DFT results

Task: estimate the PBEsol+DMFT result for FeCoPt2Ni3 (#10).
Answer: largest lasting moment of a d shell in the paramagnet 2.601 μB and largest instantaneous moment of a d shell 2.816 μB

Q: What does r²SCAN give for the Ge_Ga defect in Hf2GaC (#160) (1/7 substitution)?
A: The lattice constant a is 3.268 Å, the lattice constant c is 21.00 Å, the mean distance from the doped site to its 13 nearest neighbours is 3.170 Å and the change in volume per atom is -0.422 %.

Task: estimate the TM result for RbVCl6 (C2/m).
Answer: calculated smallest direct gap 0.934 eV

Task: estimate the GGA-PBEsol result for the (110) Ni2PtF8 surface (#12) (10.8 Å slab) (remark: not the ground state).
Answer: magnetic moment 0.36 μB/atom

Task: estimate the GGA-PBEsol result for the La_Y defect in YMnNi4 (#216) (1/4 substitution).
Answer: density of states within about 0.4 eV of the Fermi level 0.836 states/eV per atom, spin polarisation near the Fermi level -33.36 %, net spin moment of the cell 21.77 μB and largest spin moment on one atom 3.846 μB

Q: What does r2SCAN+D3(BJ) give for the I_Se defect in V2Se (#129) (1/8 substitution)?
A: The lattice constant a is 3.142 Å, the lattice constant c is 9.760 Å, the mean distance from the doped site to its 5 nearest neighbours is 2.789 Å and the change in volume per atom is 3.807 %.

Task: estimate the HSE result for the Se_Si (q = 0) defect in KLaSiSe4 (#4) (calculated in a cell of 28 atoms).
Answer: mean outward shift of the defect site's first shell of neighbours 0.194 Å and largest shift of a host atom 0.502 Å

Task: estimate the rVV10 result for Sn3PtS8 (#164).
Answer: volume 22.4 Å³/atom